ωB97M-V//ωB97X-D3(BJ) run on the gas-phase dissociation BH(OMe)2 → BH(OMe) + OCH3 (remark: not checked against measurements) finished: bond dissociation energy (BDE) at 0 K = 5.83 eV
PBE0-D3(BJ)//ωB97X-D3(BJ) run on gas-phase dissociation MoOCl(OMe) → MoCl(OMe) + O (remark: not checked against measurements) finished: bond dissociation energy (BDE) at 0 K = 6.50 eV
PBE0-D3(BJ)//ωB97X-D3(BJ) run on gas-phase dissociation AsCl2(SMe) → AsCl(SMe) + Cl (remark: not checked against measurements) finished: bond dissociation energy (BDE) at 0 K = 3.19 eV
CCSD(T)//ωB97X-D3(BJ) run on the gas-phase dissociation AlH(NCO) → AlH + NCO (remark: not checked against measurements) finished: bond dissociation energy (BDE) at 0 K = 3.78 eV
B2GP-PLYP-D3(BJ)//ωB97X-D3(BJ) run on gas-phase dissociation HfCp2H2 → HfCpH2 + Cp (remark: not checked against measurements) finished: bond dissociation energy (BDE) at 0 K = 5.08 eV
r²SCAN-D4//ωB97X-D3(BJ) run on vapor-phase elimination of atomic F from BF3(NH3) to give BF2(NH3) (remark: not checked against measurements) finished: bond dissociation energy (BDE) at 0 K = 7.18 eV
ωB97M-V//ωB97X-D3(BJ) run on vapor-phase elimination of atomic Cl from SiCl(NH3) to give Si(NH3) (remark: not checked against measurements) finished: bond dissociation energy (BDE) at 0 K = 4.40 eV
ωB97M-V//ωB97X-D3(BJ) run on reaction Si2Br6(g) → 2 SiBr3(g), parent molecule: hexabromodisilane (remark: not checked against measurements) finished: bond dissociation energy (BDE) at 0 K = 3.18 eV
B2GP-PLYP-D3(BJ)//ωB97X-D3(BJ) run on gas-phase dissociation GaMe2(OSiH3) → GaMe(OSiH3) + CH3 (remark: not checked against measurements) finished: bond dissociation energy (BDE) at 0 K = 3.13 eV
ωB97M-V//ωB97X-D3(BJ) run on Rh(CO)(PH3)(g) dissociating to Rh(PH3)(g) and CO(g) (remark: not checked against measurements) finished: bond dissociation energy (BDE) at 0 K = 1.57 eV
r²SCAN-D4//ωB97X-D3(BJ) run on vapor-phase elimination of atomic H from AsH(OH) to give As(OH) (remark: not checked against measurements) finished: bond dissociation energy (BDE) at 0 K = 2.81 eV
CCSD(T)//ωB97X-D3(BJ) run on the gas-phase dissociation Si(nPr)F3 → SiF3 + nPr (remark: not checked against measurements) finished: bond dissociation energy (BDE) at 0 K = 4.23 eV
PBE0-D3(BJ)//ωB97X-D3(BJ) run on vapor-phase elimination of atomic Cl from SnCl2(NH2) to give SnCl(NH2) (remark: not checked against measurements) finished: bond dissociation energy (BDE) at 0 K = 2.03 eV
PBE0-D3(BJ)//ωB97X-D3(BJ) run on the gas-phase dissociation InH(NMe2) → In(NMe2) + H (remark: not checked against measurements) finished: bond dissociation energy (BDE) at 0 K = 1.05 eV
CCSD(T)//ωB97X-D3(BJ) run on the gas-phase dissociation c-C6H12 → C6H11 (SMILES [CH]1CCCCC1) + H, parent molecule: cyclohexane (remark: not checked against measurements) finished: bond dissociation energy (BDE) at 0 K = 4.20 eV
B2GP-PLYP-D3(BJ)//ωB97X-D3(BJ) run on Cu + Cl dissociation channel of the isolated CuCl molecule (remark: not checked against measurements) finished: bond dissociation energy (BDE) at 0 K = 3.65 eV
CCSD(T)//ωB97X-D3(BJ) run on gas-phase dissociation AlMe(iBu) → Al(iBu) + CH3 (remark: not checked against measurements) finished: bond dissociation energy (BDE) at 0 K = 1.89 eV
r²SCAN-D4//ωB97X-D3(BJ) run on gas-phase dissociation TeMeCl → TeCl + CH3 (remark: not checked against measurements) finished: bond dissociation energy (BDE) at 0 K = 2.04 eV
PBE0-D3(BJ)//ωB97X-D3(BJ) run on gas-phase dissociation Mo(MeCp)(NO) → Mo(NO) + MeCp (remark: not checked against measurements; a ground state's spin is unsure) finished: bond dissociation energy (BDE) at 0 K = 3.46 eV
r²SCAN-D4//ωB97X-D3(BJ) run on the gas-phase dissociation NiHF → NiH + F (remark: not checked against measurements) finished: bond dissociation energy (BDE) at 0 K = 4.55 eV
PBE0-D3(BJ)//ωB97X-D3(BJ) run on Ru(NH2)2(g) dissociating to Ru(NH2)(g) and NH2(g) (remark: not checked against measurements; a ground state's spin is unsure) finished: bond dissociation energy (BDE) at 0 K = 3.11 eV
ωB97M-V//ωB97X-D3(BJ) run on gas-phase dissociation GeCl2(OEt) → GeCl(OEt) + Cl (remark: not checked against measurements) finished: bond dissociation energy (BDE) at 0 K = 1.79 eV
ωB97M-V//ωB97X-D3(BJ) run on the gas-phase dissociation APTES → CH3CH2OSi(CH2CH2CH2)(OCH2CH3)2 + NH2, parent molecule: (3-aminopropyl)triethoxysilane (remark: not checked against measurements) finished: bond dissociation energy (BDE) at 0 K = 3.66 eV
r²SCAN-D4//ωB97X-D3(BJ) run on gas-phase dissociation Ru(CO)3(PMe3) → Ru(CO)2(PMe3) + CO (remark: not checked against measurements) finished: bond dissociation energy (BDE) at 0 K = 2.17 eV